First-principles data

| compound | functional | remark | cross-layer diffusion barrier starting at the landing site [eV] |
|---|---|---|---|
| Ir/1H-WS2 free-standing monolayer with a four-S vacancy cluster made of two adjacent empty columns (one Ir atom) | rev-vdW-DF2 on r²SCAN+rVV10 geometries | not checked against measurements; leaving the opening costs more | 1.27 |
| lone Hf adatom on suspended monolayer graphene with a Stone-Wales defect | r²SCAN+rVV10 | not checked against measurements | 3.32 |